Computed values

Calculations on zincblende gallium bismuthide [F-43m, No. 216] with LDA yield a density of states within about 0.2 eV of the Fermi level of 0.115 states/eV per atom.
Calculations on monoclinic SnGeSi$_{2}$O$_{8}$ [P2/m, No. 10] (-1.2% biaxial strain in the (001) plane) with MACE-MPA-0+D3(BJ) (machine-learned potential) yield a volume of 9.3 Å³ per atom.
Calculations on tetragonal InBN$_{2}$ [P-4m2, No. 115] (+1% uniaxial strain along [110]) with GW (G₀W₀@PBE) yield a calculated band gap of 1.40 eV.
With PBEsol, we obtain for TaSbO5 [Amm2] a formation energy of -2.05 eV per atom.
Calculations on AgHP2O6 [R32] with PBE+D3(BJ) (remark: doubtful) yield a density of states within about 0.2 eV of the Fermi level of 0.123 states/eV per atom.
Calculations on orthorhombic tungsten molybdenum rhenium sulfide (W$_{2}$MoReS$_{8}$) [Pmm2, No. 25] (+1.5% uniaxial strain along [100], other dimensions held) with GFN1-xTB (tight binding) (remark: doubtful: it relaxed to a cell whose proportions differ from the given one's by over 8%) yield a calculated band gap of 0.00 eV.
Calculations on a sheet of Ga2Sb2S3Te3 with PBEsol yield a mean distance to the nearest neighbour of 2.454 Å, a height between the outermost atoms of 7.844 Å, a lattice constant a of 3.969 Å, a lattice constant b of 6.413 Å and a mean distance from the Ga site to its 6 nearest neighbours of 2.810 Å.
With PBE, we obtain for rhombohedral Pb$_{8}$S$_{6}$SeTe [R-3m, No. 166] (-1% uniaxial strain along [0001]) a volume of 28.3 Å³ per atom.